{"formula": "LiTiPtTl", "sg": "F-43m", "xc": "mBJ", "calculated band gap [eV]": 0.9}
{"formula": "BaPtCu4", "sg": "P-6m2", "xc": "PET-OMAD-S (machine-learned potential)", "isotropic shear modulus μ (Hill approximation) [GPa]": 34.77, "Hill-averaged Young's modulus [GPa]": 93.08, "elastic stiffness c11 [GPa]": 123.8, "elastic stiffness c12 [GPa]": 72.25, "elastic stiffness c13 [GPa]": 78.04, "elastic stiffness c33 [GPa]": 173.2}
{"formula": "La2Au2SbP", "sg": "P3m1", "xc": "PET-OMat-S (machine-learned potential)", "average volume per atom [Å3/atom]": 25}
{"formula": "Zr2MoAu", "sg": "P4/mmm", "case": "+1.5% shear strain between [100] and [001]", "xc": "r2SCAN meta-GGA", "lowest zone-centre optic mode frequency (negative when imaginary) [cm-1]": 102.2}
{"formula": "TiMoN2", "sg": "I4_1/amd", "xc": "r2SCAN+rVV10", "near-Fermi-level density of states (DOS, window half-width ≈ 0.2 eV) [states/eV per atom]": 0.587}
{"formula": "chalcopyrite zinc silicon diphosphide", "case": "+2% biaxial strain in the (100) plane, other dimensions held", "xc": "r2SCAN meta-GGA", "calculated minimum vertical band gap [eV]": 1.728, "experiment": "unstrained ZnSiP2 (I-42d): smallest direct gap = 2.96 eV (298 K)"}
{"formula": "AlSiP", "sg": "R3m", "case": "+2.25% biaxial strain in the (11-20) plane", "xc": "LAK", "calculated minimum vertical band gap [eV]": 2.478}
{"formula": "Ca2AgSi", "sg": "Fm-3m", "xc": "PET-OMAD-S (machine-learned potential)", "ΔEf [eV atom⁻¹]": -0.4}